Calculated properties

Formula & Space group & Case & Theory & Remark & Result \\
\hline
hexagonal Pd2Ge & P-62m & - & DFT (PBEsol) & - & density of states within about 0.4 eV of the Fermi energy 0.238 states/eV per atom \\
monoclinic Lu$_{2}$TaNbO$_{8}$ & P2, monoclinic & - & SevenNet-0 (machine-learned potential) & doubtful: it relaxed to a cell whose proportions differ from the given one's by over 8% & compression modulus 115 GPa \\
trigonal Al$_{2}$InGa$_{3}$Sb$_{6}$ (10$\bar{1}$0) surface & P31m, trigonal & 6.6 Å film & r2SCAN meta-GGA & - & EA 4.43 eV \\
tetragonal Al$_{2}$PSb & P$\bar{4}$m2, tetragonal & neutral vacant P site, 32-atom cell & DFT (PBEsol) & - & average outward displacement of the defect's nearest neighbors -0.272 angstrom; maximum host-atom displacement 0.514 angstrom \\
orthorhombic Ti$_{2}$N$_{2}$O & Cmc2$_{1}$, orthorhombic & - & MACE-MPA-0 (machine-learned potential) & - & G$_{H}$ 25.72 GPa; VRH Young's modulus 68.76 GPa; ν$_{VRH}$ 0.337; longitudinal wave velocity of the polycrystalline aggregate 6.158 km s⁻¹; v$_{t}$ (polycrystal) 3.057 km s⁻¹; θ$_{D}$^el 398.3 K \\
monoclinic Hf$_{2}$S$_{3}$O (001) surface & P2$_{1}$, monoclinic & 19.7 Å film & HSE06@PBE & - & EA 3.33 eV \\
orthorhombic LiGaSSe & Pmn2$_{1}$, orthorhombic & - & DFT (PBE) & doubtful: it includes the strain energy of another functional's geometry & formation energy per atom -0.89 eV atom⁻¹ \\
orthorhombic Hf$_{2}$ZrCN$_{2}$ (010) surface & Imm2, orthorhombic & 6.8 Å film & SevenNet-0 (machine-learned potential) & - & surface energy 1.42 J/m² \\